Calculated properties

Within r²SCAN, B substituting for Si at the Er₃Si₅(0001)/Si(111) interface (sheet concentration of 1.3×10¹⁴ atoms/cm²) (remark: another sort of site lies lower; an idealized interface; this method failed its lab check) is found to have an energy difference ΔE for Si-site substitution in bulk-like Si, measured from the main interface site of 0.50 eV, a substitutional dopant energy in the sixth silicon atomic layer from the interface, referenced to the primary interface site of 0.27 eV, a dopant energy on the Si lattice site in the third Si atomic layer from the interface, relative to the primary interface site of 0.00 eV, an energy at the substitutional site in the second Si atomic layer relative to the main interface site of 0.14 eV, a site energy w.r.t. the main interface site (substitutional, 1st Si atomic layer) of 0.45 eV and an energy at the Si site in the second atomic layer of Er₃Si₅ relative to the main interface site of 0.12 eV.

CoSi(001) contact to Si(001) with arsenic substituted for silicon at the interface (sheet concentration of 1.35×10¹⁴ atoms/cm²) was studied in r²SCAN (remark: a nearly equal site gives another shift; the contact is strongly strained; an idealized interface; this method failed its lab check), where its energy difference ΔE for Si-site substitution in bulk-like Si, measured from the main interface site equals 0.80 eV, its substitutional dopant energy in the sixth silicon atomic layer from the interface, referenced to the primary interface site equals 0.62 eV, its dopant energy on the Si lattice site in the third Si atomic layer from the interface, relative to the primary interface site equals 0.23 eV, its energy at the substitutional site in the second Si atomic layer relative to the main interface site equals 0.02 eV, its site energy w.r.t. the main interface site (substitutional, 1st Si atomic layer) equals 0.00 eV and its energy for Si-site substitution in the CoSi interior with respect to the main interfacial site equals 2.02 eV.

Within r²SCAN, sulfur substituting for arsenic at the Ag(110)/GaAs(110) interface (sheet concentration of 2.2×10¹⁴ atoms/cm²) (remark: a lone dopant may differ; an idealized interface; this method failed its lab check on Si and Ge) is found to have an energy for As-site substitution in the GaAs interior with respect to the main interfacial site of 1.15 eV, an E(As site, 5th atomic layer of GaAs) − E(main interface site) of 0.87 eV, an energy at the As site in the second atomic layer of GaAs relative to the main interface site of 0.18 eV and an E(As site, 1st atomic layer of GaAs) − E(main interface site) of 0.00 eV.

Within HSE06, the Ge/Si(111) heterojunction with Sb on an interfacial Ge or Si site (sheet concentration of 1.95×10¹⁴ atoms/cm²) is found to have an energy difference ΔE for Si-site substitution in bulk-like Si, measured from the main interface site of -0.03 eV, a dopant energy on the Si lattice site in the third Si atomic layer from the interface, relative to the primary interface site of 0.00 eV, a site energy w.r.t. the main interface site (substitutional, 1st Si atomic layer) of 0.02 eV and an energy difference ΔE for Ge-site substitution in bulk-like Ge, measured from the main interface site of 0.24 eV.